First-principles data

compound  method  interface energy [J/m²]
C49-TiSi2 on Si(110), with segregated P  r2SCAN  1.10
IrSi on Si(001), with segregated As  r2SCAN  1.18